Calculated properties

BeV2O6 in P-1 (temperature: 800) was studied in PET-MAD corrected by r2SCAN, where its difference between the highest and lowest linear thermal expansion coefficients along the crystallographic axes over 300–800 K, from molecular dynamics with a DFT-corrected machine-learning potential equals 2.4 ppm/K.